Computed values

CdO (cadmium(II) oxide) (space group P6₃/mmc, no. 194) | r2SCAN meta-GGA | Debye characteristic temperature from elastic data: 256.9 K; vs lab value: CdO (cubic, Fm-3m): Debye temperature 415 K
CsKSe (space group P42/mmc) | SG4 | Debye characteristic temperature from elastic data: 120.9 K
Ni₃S (space group Cmcm, no. 63) | GGA-PBEsol | Debye characteristic temperature from elastic data: 418.6 K
Sn₂Ge₃C₅Si₂ (space group P1, no. 1) | SevenNet-0 (machine-learned potential) | Debye characteristic temperature from elastic data: 385.8 K
TaNb2Ga (space group P4/mmm) | HSE06 hybrid DFT | Debye characteristic temperature from elastic data: 365.8 K
BeZn2CdSe4 (space group P-42m) | GGA-PBEsol | Debye characteristic temperature from elastic data: 269.9 K
Na3Li5S4 (space group Pm) | MACE-MPA-0+D3(BJ) (machine-learned potential) | Debye characteristic temperature from elastic data: 353.5 K
Ni₂AgTa (space group I4/mmm, no. 139) | GGA-PBEsol | Debye characteristic temperature from elastic data: 282.3 K
AuKRbAs (space group Amm2, no. 38) | MACE-MPA-0 (machine-learned potential) | Debye characteristic temperature from elastic data: 128.3 K
FrCdI2Cl (space group P4/mmm) | optPBE-vdW | Debye characteristic temperature from elastic data: 143.7 K
TlLi₂AsI₆ (space group R-3, no. 148) | HSE06 hybrid DFT | Debye characteristic temperature from elastic data: 119.2 K
YTeO (space group Cmce, no. 64) | HSE06 hybrid DFT | Debye characteristic temperature from elastic data: 268.7 K
IrLiK₂Cl₆ (space group I4/m, no. 87) | HSE12s | Debye characteristic temperature from elastic data: 195.2 K
AlSrSiP₃ (space group P2₁, no. 4) | PET-OMAD-S (machine-learned potential) | Debye characteristic temperature from elastic data: 318.1 K
Li4BaSb2 (space group R-3m) | GGA-PBEsol | Debye characteristic temperature from elastic data: 279.1 K
AlBa₃O₄F (space group I4/mcm, no. 140) | GGA-PBEsol | Debye characteristic temperature from elastic data: 346.9 K
orthorhombic barium fluoride | GGA-PBEsol | Debye characteristic temperature from elastic data: 234.7 K; vs lab value: BaF2 (fluorite, Fm-3m): Debye temperature 280.8 K (single crystal, 298 K, from elastic constants, from Hill average velocities, ultrasonic pulse)
iridarsenite (iridium diarsenide) | GGA-PBEsol | Debye characteristic temperature from elastic data: 396.0 K
In₂ZnSSe₃ (space group P1, no. 1) | GGA-PBEsol | Debye characteristic temperature from elastic data: 214.4 K
Ga₃In₂P₃Te₃ (space group Pmm2, no. 25) | GGA-PBEsol | Debye characteristic temperature from elastic data: 249.0 K
NiW₂ (space group Cmmm, no. 65) | GGA-PBEsol | Debye characteristic temperature from elastic data: 331.6 K
La2AlIn3Te6 (space group Cm) | GGA-PBEsol | Debye characteristic temperature from elastic data: 153.7 K
VCu2Zn (space group P4/mmm) | GGA-PBEsol | Debye characteristic temperature from elastic data: 382.8 K
Mg5STe4 (space group I-4m2) | r2SCAN meta-GGA | Debye characteristic temperature from elastic data: 216.7 K